Compound; Space group; System; Theory; Result
LaAlO3; Cmcm; Mg on La's site, site 8e at 0.33 0 0, in the growth that favours it most; r2SCAN with HSE06 band edges; "defect formation energy at the valence band maximum (q = +2) 2.85 eV; defect formation energy at the valence band maximum (q = 0) 3.29 eV; defect formation energy at the valence band maximum (q = -1) 4.82 eV"
AgBi2Se3Cl; P21/m; Pb on Bi's site, site 2e at 0.19 0.25 0.93, in the growth that favours it most; r2SCAN+rVV10 with HSE06 band edges; "defect formation energy at the valence band maximum (q = 0) 0.90 eV; defect formation energy at the valence band maximum (q = -1) 0.90 eV"